Ca2 Lu3 N4 (space group C2/m, #12) / r2SCAN / E_form -1.58 eV per atom
cinnabar HgTe (space group P3121, #152), temperature: 600, bands: hse06, carriers: holes, doping: 19 / perturbation theory (r²SCAN) / electronic dielectric constant supplied to AMSET 12.2
MgAl2SiP4 (space group Pmn21), temperature: 300, grain: 20 / r²SCAN+rVV10 / r2SCAN-BTE phonon thermal conductivity at room temperature, maximised over all directions 34.75 W/m·K / direction-averaged phonon thermal conductivity of the isotopically pure crystal at room temperature from the Boltzmann transport equation with r2SCAN 35.01 W/m·K / proportion of heat-carrying phonon scattering due to four-phonon interactions in an r2SCAN BTE calculation at room temperature 6.8 % / Λ50 at room temperature (phonon BTE, r2SCAN) 242.2 nm / lattice thermal conductivity along the a axis at room temperature from the Boltzmann transport equation with r2SCAN 34.50 W/m·K / BTE-calculated b-direction phonon thermal conductivity κph at room temperature in r2SCAN 34.01 W/m·K
As2 Ca3 Li2 Mg3 Na1 Sb1 Te3 (space group P4/nmm, #129) / r2SCAN / net magnetic moment μ 0.00 Bohr magnetons per atom